Simulation summary

Y₄Cu₃O₄Se₄ (P-42m)
functional: PBE
formation energy: -2.09 eV per atom

Lu2Ru3Zn (P63/mmc)
functional: r2SCAN
largest site-resolved magnetic moment: 0.74 μ_B
magnetization: 0.22 T
abs((N_↑ − N_↓)/(N_↑ + N_↓)) at EF: 16 %
ferromagnetic stabilization energy relative to the lowest competing magnetic order: 5 meV per magnetic atom

NaLa₂(CO₃)₃F (P-6m2)
functional: r²SCAN+rVV10
calculated E_gap: 4.35 eV

BaSi₂ (P6/mmm)
functional: r2SCAN
net magnetic moment μ: 0.00 Bohr magnetons per atom

K₂PbO₃ (Cmc2₁)
functional: HSE06+D3
calculated E_gap: 2.91 eV

NaAgS (C2/m)
functional: r²SCAN+rVV10
calculated E_gap: 0.84 eV

hexagonal Y(OH)₃ (P6₃/m)
functional: HSE06
calculated minimum direct energy gap: 5.56 eV

PbInO₂Cl (P4mm)
functional: r²SCAN+rVV10
net magnetic moment μ: 0.00 Bohr magnetons per atom

Pr₃BiTe₃ (R3c)
functional: PBE
formation energy: -1.33 eV per atom

inverse spinel CuFe₂O₄ (Imma)
functional: HSE06
calculated E_gap: 2.61 eV

CuF₆ (R-3)
functional: r2SCAN
atomic volume: 12.3 Å3/atom

RaSrI4 (P21/m)
functional: HSEsol
formation energy: -1.92 eV per atom